Computed values

| compound | symmetry | case | theory | G0W0 electron effective mass along the lightest direction [m₀] | largest principal electron effective mass (G₀W₀) [m₀] | assured m*_DOS,e (G₀W₀) [m₀] | G0W0 Fermi surface complexity factor for electrons | assured G₀W₀ conduction-band complexity factor |
|---|---|---|---|---|---|---|---|---|
| ZrOSe | P4/nmm | start: r²SCAN, carriers: electrons | G0W0 from r2SCAN | 0.31 | 19.62 | 0.97 | 3 | 3 |